Simulation summary

## Sr2Ti2O5 (space group Pmmm)
MACE-MPA-0 (machine-learned potential) results
heat of formation: -3.05 eV per atom

## Li₄ZrS₄ (space group I4̄2m, tetragonal)
PBE0-1/3 results
calculated E_g: 5.17 eV

## SnGeSeTe (space group R3m)
mBJ results
conduction-band effective mass: 0.27 m0

## La6C2SnSb (space group Fm-3m)
DFT (PBEsol) results
ν_H: 0.243
longitudinal sound velocity v_l (polycrystalline): 4.280 km s⁻¹
v_t (polycrystal): 2.494 km s⁻¹
elastic-constant Debye temperature T_D: 274.5 K

## Y₂Au₅P₂ (space group P4/mmm, tetragonal)
PET-OMat-S (machine-learned potential) results
heat of formation: -0.50 eV per atom

## Ag₂CdSiSeTe₃ (space group Cm, monoclinic), P1 order with 50% unlike pairs
PET-OMAD-S (machine-learned potential) results
cell volume per atom: 29.2 Å³/atom

## MnCo4Al5 (space group P4/mmm), on the lattice of MnCo4Ga5
optPBE-vdW results
DOS within ~0.2 eV of E_F: 0.423 states/eV per atom
spin polarization near the Fermi level: 4.70 %
largest atomic spin magnetic moment: 2.180 Bohr magnetons

## FeCo4Ga3 (space group Pmmm)
PBEsol+DMFT results
maximum dynamically screened moment of a d shell in the paramagnetic state: 2.571 Bohr magnetons
maximum equal-time d-shell moment: 2.774 Bohr magnetons

## Zn₂LaSi₂ (space group P4/mmm, tetragonal), on the lattice of Mg2LaSi2
AM05 results
DOS within ~0.2 eV of E_F: 0.349 states/eV per atom

## Ba2Al2O5 (space group P4/mmm), at 20 GPa
hybrid DFT (HSE06) results
unit-cell edge length a: 3.697 Å
unit cell dimension c: 7.795 Å
theoretical density: 6.370 g/cm3
mean nearest-neighbour (NN) spacing: 1.999 Å
d_min(Ba–first shell): 2.590 Å
longest Ba bond length in the first coordination shell: 2.785 Å

## BaSr₂Bi₂O₆ (space group I4/mmm, tetragonal)
DFT-LDA results
conduction-band effective mass: 0.58 m0

## Ca₂MgAsN (space group P4/mmm, tetragonal)
SOGGA results
heat of formation: -1.01 eV per atom